Simulation summary

At the r²SCAN level, wurtzite boron nitride shows a hydrostatic piezoelectric charge coefficient of 0.2 pC/N, a lowest eigenvalue of the piezoelectric strain tensor d_3jk (field along polar axis 3) of -0.5 pC/N, a max. piezoelectric shear coefficient d_shear of 1.5 pC/N and a highest piezoelectric coupling k² for thickness-shear vibration of 1.5 %.
At the r²SCAN level, AcAlN2 [P2_12_12_1] shows a hydrostatic piezoelectric charge coefficient of 0.0 pC/N, a max. piezoelectric shear coefficient d_shear of 7.6 pC/N and a highest piezoelectric coupling k² for thickness-shear vibration of 0.8 %.